DFT results

At the DFT (LDA) level, the point defect V(Ti) (q = 0) in rocksalt titanium nitride (supercell of 32 atoms) shows a DOS near E_F (about ±0.4 eV) of 0.410 states/eV per atom.

At the DFT (PBE) level, C4NbTi3 [Pm-3m] shows a DOS near E_F (about ±0.4 eV) of 0.246 states/eV per atom.

According to DFT (LDA), the point defect La(Sr) in Li2Sr [Fd-3m] (1 out of 16) has a DOS near E_F (about ±0.4 eV) of 0.843 states/eV per atom.

At the TPSS level, the point defect Sn(Ga) (q = 0) in ordered MnGa0.5Al0.5Sn [P4mm] (supercell of 24 atoms) shows a DOS near E_F (about ±0.4 eV) of 0.573 states/eV per atom, a degree of spin polarisation around E_F of -5.01 %, a total spin magnetic moment of the cell of 20.75 μB and a maximum site-projected spin moment of 2.824 μB.

At the DFT (PBEsol) level, the point defect V(Cu) (q = 0) in Al3Cu [C2/m] (supercell of 48 atoms) shows a DOS near E_F (about ±0.4 eV) of 0.346 states/eV per atom.

According to DFT (PBEsol), Ag4BiIn7 [Amm2] (remark: doubtful) has a DOS near E_F (about ±0.4 eV) of 0.377 states/eV per atom.

According to DFT (PBE), ordered Hf0.25Zr0.25Ti0.5N [I4/mmm] has a DOS near E_F (about ±0.4 eV) of 0.411 states/eV per atom.

At the PW91 level, dinickel boride [I4/mcm] shows a DOS near E_F (about ±0.4 eV) of 0.639 states/eV per atom.

At the DFT (PBEsol) level, P substituting for N in Ti4C3N [R-3m] (1 in 4) shows a DOS near E_F (about ±0.4 eV) of 0.212 states/eV per atom.

At the DFT (PBEsol) level, In substituting for Bi in MgBi [P-6m2] (under +1% of biaxial strain in the (0001) plane, 1 in 18) shows a DOS near E_F (about ±0.4 eV) of 0.522 states/eV per atom.

At the DFT (LDA) level, the point defect W(Mo) (site 1 of 3) in MoN2Ti [P-6] (1 out of 9) shows a DOS near E_F (about ±0.4 eV) of 0.301 states/eV per atom.

At the PBE+D3 level, P substituting for Ge in SnGe [F-43m] (25% P) (remark: doubtful) shows a DOS near E_F (about ±0.4 eV) of 0.280 states/eV per atom.